Calculated properties

With DFT (LDA), we obtain for a sheet of Sb2SeTe2 (+1.5% biaxial strain in its plane) (remark: doubtful) an ionization energy of 5.7 eV.